Calculated properties

1. Co3Ag2Cu (space group P3m1, #156): WC average DOS within approximately ±0.4 eV of the Fermi level 0.825 states/eV per atom, spin polarisation near the Fermi level -57.96 %, largest atomic spin magnetic moment 1.749 Bohr magnetons